Calculated properties

hexagonal ruthenium metal (P6₃/mmc, #194), jump of one matrix ruthenium atom into an adjacent vacant ruthenium site, 2.64 Å jump with fractional vector 0.33, 0.67, 0.5 / GGA-PBEsol (remark: not checked against measurements) / forward hop barrier: 2.44 eV
cubic niobium metal (Im-3m, #229), impurity-diffusion jump of one molybdenum atom into a neighboring niobium vacancy, 2.86 Å jump with fractional vector 0.5, 0.5, 0.5 / r2SCAN meta-GGA (remark: not checked against measurements) / forward hop barrier: 0.96 eV
Cu (Fm-3m), jump of one solute Al atom into a neighboring Cu vacancy, 2.53 Å jump with fractional vector 0, 0.5, 0.5 / r2SCAN meta-GGA (remark: not checked against measurements) / forward hop barrier: 0.66 eV
Ag (Fm-3m), jump of one solute Mn atom into a neighboring Ag vacancy, 2.9 Å jump with fractional vector 0, 0.5, 0.5 / r2SCAN meta-GGA (remark: not checked against measurements) / forward hop barrier: 0.52 eV
Ta (Im-3m), jump of one solute Mo atom into a neighboring Ta vacancy, 2.86 Å jump with fractional vector 0.5, 0.5, 0.5 / r2SCAN meta-GGA (remark: not checked against measurements) / forward hop barrier: 0.93 eV